Calculated properties

Sn2CdMgF12 (space group I4/mmm) by PET-MAD-S 1.6+D3(BJ) (machine-learned potential) (remark: doubtful: the cell and its end members may not have kept one structure) => energy relative to the composition-weighted average of MgSnF6 and CdSnF6 in their P4/mmm forms -5.145 meV atom⁻¹